DFT results

## ordered ZrS₀.₅Se₁.₅ (P-3m1), cell parameters taken from Mo₂SSe₃
DFT-HSE06 results
calculated electronic band gap: 0.00 eV

## 2H-SiC (P63mc), -0.5% uniaxial strain along [11-20]
DFT (LDA) results
calculated Eg (direct): 3.885 eV
observed: unstrained SiC (3C, F-43m): smallest direct gap 6.0 eV (298 K)

## Sr₂ZrGeO₆ (Pmm2)
PBE+D3(BJ) results
remark: doubtful
mean nearest-neighbour (NN) spacing: 2.099 Å
c: 4.042 Å

## AlB₂P₂Sb (P3m1)
DFT-PBE results
mass density: 3.777 g/cc
mean nearest-neighbour (NN) spacing: 2.136 Å
a: 3.618 Å
c: 9.010 Å
mean distance d_avg of the 4 nearest atoms from the Sb site: 2.255 Å